Simulation summary

Compound & Space group & System & Functional & Remark & Result \\
\hline
magnesium zinc iridium oxide MgZnIr$_4$O$_8$ & F-43m, no. 216 & - & SevenNet-0+D3(BJ) (machine-learned potential) & - & softest optical mode frequency at q = 0 (negative if unstable) -58.64 cm⁻¹ \\
SnSi$_2$C$_3$ & P3m1, no. 156 & -3% (0001) biaxial strain, out-of-plane dimension fixed & PET-OMAD-S (machine-learned potential) & - & softest optical mode frequency at q = 0 (negative if unstable) 111.1 cm⁻¹ \\
hafnium titanium niobium nitride HfTi$_2$NbN$_4$ & P4mm, no. 99 & - & PET-MAD-S 1.6 (machine-learned potential) & - & softest optical mode frequency at q = 0 (negative if unstable) 85.42 cm⁻¹ \\
Ca$_2$AsCl & P3m1, no. 156 & - & DFT (PBEsol) & - & softest optical mode frequency at q = 0 (negative if unstable) 88.88 cm⁻¹; ε$_∞$ (isotropic average) 5.176 \\
Zn$_2$SeTe & P3m1, no. 156 & - & DFT (PBE) & - & softest optical mode frequency at q = 0 (negative if unstable) 44.36 cm⁻¹ \\
ruthenium niobium nitride RuNbN$_2$ & P4/mmm, no. 123 & - & DFT (PBE) & - & softest optical mode frequency at q = 0 (negative if unstable) -243.0 cm⁻¹ \\
cesium cadmium mercury hydride Cs$_2$CdHgH$_6$ & Fm-3m, no. 225 & - & PET-MAD-S 1.6 (machine-learned potential) & - & softest optical mode frequency at q = 0 (negative if unstable) -837.2 cm⁻¹ \\
Y-Hg compound YHg & Pm-3m, no. 221 & biaxially strained by -2% in the (001) plane & DFT (PBEsol) & doubtful: differences from other cells or methods may come from unequal k-meshes, smearings or other settings & softest optical mode frequency at q = 0 (negative if unstable) 104.4 cm⁻¹ \\
GeSi3 & C2/m & - & DFT (r2SCAN) & - & softest optical mode frequency at q = 0 (negative if unstable) 100.3 cm⁻¹ \\
Sb$_2$Te$_3$ & - & 2D form, biaxial in-plane strain ε = -1% & DFT (PBE) & - & softest optical mode frequency at q = 0 (negative if unstable) 44.69 cm⁻¹ \\
Al3Sb2As & I-4m2 & - & optB88-vdW & - & softest optical mode frequency at q = 0 (negative if unstable) 64.58 cm⁻¹ \\
LaSc2S4I & P4/mmm & - & PET-OMAD-S (machine-learned potential) & - & softest optical mode frequency at q = 0 (negative if unstable) 18.60 cm⁻¹ \\